{"formula": "ZnAgCu", "sg": "I4mm, No. 107", "xc": "PBEsol", "remark": "doubtful", "⟨v_F⟩ [10⁵ m/s]": 12.07}
{"formula": "Pb₃ZnSe₂Te₂", "sg": "R3̄m, No. 166", "case": "in the Pb₃CdSe₂Te₂ lattice", "xc": "rev-vdW-DF2", "calculated band gap [eV]": 0.16}
{"formula": "ordered Ti₀.₅Zr₀.₅C", "sg": "R3̄m, No. 166", "xc": "MACE-MPA-0 (machine-learned potential)", "lowest optical-branch frequency at the BZ center (negative for an imaginary mode) [cm^-1]": 189.7}
{"formula": "In2Ga2N3Sb", "sg": "R3m", "xc": "PBEsol", "enthalpy of formation [eV per atom]": 0.08}
{"formula": "Mg₃Cd₂HgS₆", "sg": "P3m1, No. 156", "xc": "r²SCAN+rVV10", "directional harmonic mean hole mass ⟨1/m_h*⟩⁻¹ [m_e]": 0.502}
{"formula": "SnMo₃S₅Te₃", "sg": "P3m1, No. 156", "xc": "r²SCAN+D3(BJ)", "calculated band gap [eV]": 0.00}
{"formula": "ordered Mg₀.₇₅Hg₀.₂₅S₀.₇₅Te₀.₂₅", "sg": "Pmm2, No. 25", "xc": "HSE06", "enthalpy of formation [eV per atom]": -1.14}
{"formula": "YTi₂N₃", "sg": "I4/mmm, No. 139", "xc": "r2SCAN", "remark": "without LO-TO splitting", "highest phonon wavenumber at q = 0 (without LO–TO splitting) [cm^-1]": 607}
{"formula": "rock-salt CaO", "sg": "Fm-3m", "case": "-0.8% biaxial strain in the (111) plane", "xc": "HSE06+BSE", "ground-state direct-exciton binding energy [eV]": 0.481, "photon energy of the first optically allowed exciton resonance [eV]": 5.120, "BSE refractive index at 589 nm": 2.044, "observed": "unstrained CaO (lime, cubic, Fm-3m): refractive index = 1.84 (at 589 nm)"}
{"formula": "LuInSb₂O₈", "sg": "Cm, No. 8", "xc": "PBEsol", "remark": "without LO-TO splitting", "highest phonon wavenumber at q = 0 (without LO–TO splitting) [cm^-1]": 843}
{"formula": "SiCl₃", "sg": "R3̄, No. 148", "xc": "SCAN+rVV10", "average volume per atom [A^3/atom]": 27.9}
{"formula": "LaHf₂In₃", "sg": "P4/mmm, No. 123", "xc": "PET-OMat-S (machine-learned potential)", "lowest optical-branch frequency at the BZ center (negative for an imaginary mode) [cm^-1]": 60.15}
{"formula": "Zr₂MoB₆", "sg": "P6/mmm, No. 191", "xc": "MS1", "enthalpy of formation [eV per atom]": -0.73}
{"formula": "ZnCo₂In", "sg": "P4/mmm, No. 123", "xc": "HSE06", "remark": "without LO-TO splitting", "highest phonon wavenumber at q = 0 (without LO–TO splitting) [cm^-1]": 279}
{"formula": "TaVNi₆", "sg": "Cmmm, No. 65", "case": "uniaxial [100] strain of +3%", "xc": "r2SCAN", "lowest optical-branch frequency at the BZ center (negative for an imaginary mode) [cm^-1]": 104.0}
{"formula": "TaPdSi", "sg": "P6̄2m, No. 189", "xc": "PBEsol", "remark": "doubtful", "intrinsic resistivity at 300 K [μΩ-cm]": 197.6}
{"formula": "Ca₂Pd₃Sb", "sg": "R3̄m, No. 166", "xc": "MACE-MPA-0 (machine-learned potential)", "C44 [GPa]": 22.81, "Poisson's ratio from the Hill-averaged bulk and shear moduli": 0.312, "polycrystalline longitudinal elastic wave velocity v_l [km s⁻¹]": 4.019, "polycrystalline shear wave velocity [km s⁻¹]": 2.102, "Debye temperature from elastic constants [K]": 255.7}
{"formula": "ordered Ga₀.₂₅Al₀.₇₅As₀.₅P₀.₂₅Sb₀.₂₅", "sg": "Pm, No. 6", "case": "(001) plane strained biaxially by -0.5%", "xc": "GFN1-xTB (tight binding)", "lowest optical-branch frequency at the BZ center (negative for an imaginary mode) [cm^-1]": -30.28}
{"formula": "ordered In₀.₄Ga₀.₄Al₀.₂N", "sg": "Imm2, No. 44", "xc": "LDA", "remark": "doubtful: it includes the strain energy of another functional's geometry", "enthalpy of formation [eV per atom]": -0.70}
{"formula": "Zr₄AlC₂Sb", "sg": "P6̄m2, No. 187", "xc": "r2SCAN", "mean density of states in a window of roughly ±0.2 eV centred on E_F [states/eV per atom]": 0.365}
{"formula": "Zr₂Zn", "sg": "C2/m, No. 12", "case": "in the Zr₂Au lattice", "xc": "r2SCAN", "calculated band gap [eV]": 0.00}
{"formula": "ordered BaGaTa₀.₅Nb₀.₅O₅", "sg": "P1̄, No. 2", "case": "(001) plane strained biaxially by +1.2%", "xc": "r2SCAN", "longest Nb–neighbour distance in the first coordination sphere [Å]": 2.016, "out-of-plane strain normal to (001) [%]": -0.714}
{"formula": "Zr₄C₃O", "sg": "Pm3̄m, No. 221", "xc": "r2SCAN", "mass per unit volume [g/cm3]": 6.776, "mean distance to the closest neighbouring atom [Å]": 2.337, "cell parameter a [Å]": 4.675, "mean nearest-neighbour (NN) distance of carbon for a coordination number of 6 [Å]": 2.337, "mean nearest-neighbour (NN) distance of oxygen for a coordination number of 6 [Å]": 2.337}
{"formula": "ordered PbCdSe₀.₅S₀.₅Te", "sg": "Pm, No. 6", "xc": "r²SCAN+rVV10", "enthalpy of formation [eV per atom]": -0.55}
{"formula": "Fe₂Ni₃Au", "sg": "P4/mmm, No. 123", "xc": "MS-PBEl", "net magnetic moment μ [μ_B/atom]": 1.28}
{"formula": "L10 VPt", "case": "(100) in-plane biaxial strain of +4.5%, no out-of-plane cell relaxation", "xc": "HSE06", "lowest optical-branch frequency at the BZ center (negative for an imaginary mode) [cm^-1]": 128.6}
{"formula": "MgZnAsI", "sg": "R3̄m, No. 166", "xc": "r²SCAN+D3(BJ)", "remark": "without LO-TO splitting", "highest phonon wavenumber at q = 0 (without LO–TO splitting) [cm^-1]": 294}
{"formula": "AgCu₂PS₄", "sg": "Pmn2₁, No. 31", "case": "uniaxial [010] strain of +2.4%", "xc": "r²SCANh", "calculated band gap [eV]": 2.27}
{"formula": "Cs₃Rb₃Cl₂Br₄", "sg": "C2, No. 5", "xc": "optB88-vdW", "remark": "doubtful", "directional harmonic mean hole mass ⟨1/m_h*⟩⁻¹ [m_e]": 1.756}
{"formula": "Sr₂CdBiSb", "sg": "Cmc2₁, No. 36", "xc": "DD-RSH-CAM", "calculated band gap [eV]": 0.79}
{"formula": "CoSnSi", "sg": "F-43m", "xc": "PBEsol", "lowest optical-branch frequency at the BZ center (negative for an imaginary mode) [cm^-1]": 230.0, "electron mean free path at 300 K [nm]": 5.929}
{"formula": "Cu7Si", "sg": "Fm-3m", "case": "+1% uniaxial strain along [110], other dimensions held", "xc": "GFN1-xTB (tight binding)", "strain-induced change in total energy [meV atom⁻¹]": 0.517, "uniaxial stress (tension positive) [GPa]": 1.115}